Computed values

[r²SCAN+rVV10 on rescaled rev-vdW-DF2 geometries] Ru in place of one Ti atom in the top plane of the Si/Ti-terminated C54-TiSi2(131) surface, cell edges a₀ < b₀ < c₀ (remark: the same calculation in rev-vdW-DF2 missed its lab check on pure metals): E_f(Ru_Ti) with respect to solid Ru and Ti = -0.46 eV, impurity segregation energy, E(this site) − E(same site type 4.6 Å deep) = -0.77 eV
[BEEF-vdW on rescaled rev-vdW-DF2 geometries] Ga_Zr in ZrSi2(021) (Si-terminated, site depth 4.3 Å), axes c < a < b (remark: the same calculation in rev-vdW-DF2 missed its lab check on pure metals): Ga-on-Zr defect formation energy E_f (chemical potentials: gas-phase GaH3 − 3/2 H2 for Ga, elemental solid for Zr) = 3.28 eV
[BEEF-vdW on rescaled rev-vdW-DF2 geometries] Si substituting for one Pd atom at a depth of 2.3 Å in Pd(111) (remark: the same calculation in rev-vdW-DF2 missed its lab check on pure metals): E_f(Si_Pd) with respect to solid Si and Pd = -1.83 eV, impurity segregation energy, E(this site) − E(same site type 4.5 Å deep) = -0.06 eV
[rev-vdW-DF2] one Ti dopant at a first-layer Ru lattice site of the Ru(0001) slab (remark: this method missed its lab check on pure metals): E_f(Ti_Ru) with respect to solid Ti and Ru = -1.46 eV, impurity segregation energy, E(this site) − E(same site type 4.2 Å deep) = -0.49 eV